Simulation summary

the 4H polytype of SiC containing 10^20.15 Al dopant atoms/cm³ after growth at 2200 °C with anion share 0.8 was studied in HSE06 defect energies in mass action, where its decimal logarithm of the hole number density per cubic centimetre equals 19.13, its common logarithm of the solubility per cubic centimeter equals 20.27 and its dopant supersaturation equals -0.115 eV. LiNb3O4 in P-4m2 (no spin) was studied in r2SCAN, where its cell volume per atom equals 10 Å^3/atom. Within r2SCAN+rVV10, Br2N2NbY(010) in P2/c is found to have an E_surf of 0.1 J m⁻². Within HSE06, ordered Mg0.5Hg0.5O in P63/mmc is found to have a calculated VBM–CBM gap of 3.1 eV. Within r2SCAN, Cl4PdSr in I4/mcm is found to have a mass per unit volume of 3.64 g/cc, an energy relative to competing phases of 29 meV/atom and a crystal binding energy relative to isolated atoms of 3.58 eV per atom. CaH4O4P2 in C2/c was studied in r2SCAN+rVV10, where its mass per unit volume equals 2.10 g/cc, its energy relative to competing phases equals 52 meV/atom and its crystal binding energy relative to isolated atoms equals 4.37 eV per atom. In the lab, CaH4O4P2 (C2/c) shows a density of 2.02 g/cm³ (monoclinic). NaPd2Sc(110) in Fm-3m was studied in PBE, where its E_surf equals 0.7 J m⁻². Within RPBE, Ba2Na(001) in I4/mmm is found to have an E_a(NH3(g) dissociative adsorption, RPBE) of 0.71 eV, a ΔE‡(NH3* dissociation, RPBE) of 1.15 eV, an E_TS for NH3 dissociation in RPBE of 0.71 eV, a RPBE E_ads(NH3, molecular) of -0.44 eV and a final-state energy E_FS for NH3 dissociation (adjacent fragments, RPBE) of -1.65 eV. V7W3Si6 in P-62m was studied in LDA, where its total magnetic moment per atom equals 0.0 μB/atom. Within HSE06, Mg10Os4SiH24 in I4/m is found to have a calculated lowest direct bandgap of 3.25 eV. Within r2SCAN, Ga4Nb2Zr3(11-22) in P63/mcm is found to have an E_surf of 1.9 J m⁻². Within HSE06, Cu3Se2Tl in C2/m is found to have a calculated VBM–CBM gap of 0.8 eV. Within r2SCAN, Pd2Si2Th in I4/mmm is found to have a formation enthalpy of -1.0 eV per atom. Within PBE, LaPtSr in Cmcm is found to have a total magnetic moment per atom of 0.0 μB/atom. SnGeO3 in R-3 was studied in G0W0@r2SCAN, where its calculated minimum direct gap minus fundamental gap from G0W0, excluding exciton binding equals 0.90 eV. BO2Tl in Cmc21 was studied in r2SCAN+rVV10, where its total magnetic moment per atom equals 0.0 μB/atom. Within HSE06, S2TlTm in R-3m (remark: 4f levels left out) is found to have a calculated lowest direct bandgap of 3.28 eV. CdSe2Tl2 in P-4m2 was studied in r2SCAN+rVV10, where its total magnetic moment per atom equals 0.0 μB/atom. Te in a 15 µm thick Si layer doped to 1 × 10¹⁴ cm⁻³ was studied in VASP (PBE, full mesh), where its energy of the last level below the conduction-band edge equals 0.352 eV and its log10 of the current density in the dark equals -16.3 A/cm². GeSi alloy (Si fraction: 30%, dopant: Ga, doping level: 10^20.35/cm³, growth temperature: 900 °C) was studied in VASP (PBEsol with hybrid band edges) (remark: in holes, at the solubility limit), where its log10 doping limit (cm⁻³) equals 20.46. Al6O11Sr2 in Pnnm was studied in r2SCAN, where its mass per unit volume equals 3.79 g/cc, its energy relative to competing phases equals -3 meV/atom and its crystal binding energy relative to isolated atoms equals 6.30 eV per atom. Within DD-r2SCANH with spin-orbit coupling, LiAgO in I4/mmm is found to have a difference between the lowest direct and fundamental band gaps (E_dir − E_g) in DD-r2SCANH of 0.51 eV. 3R-S2W was studied in r2SCAN+rVV10, where its calculated VBM–CBM gap equals 1.2 eV. Experimentally, S2W (R3m) has an optical gap of 2.07 eV (3R). Within r2SCAN with spin-orbit coupling, ΔSCF scaled to measurement, CsSrH3 in Pm-3m (ion: Bi3+) is found to have a Bi³⁺ ¹S_0 → ³P_1 absorption energy of 2.64 eV.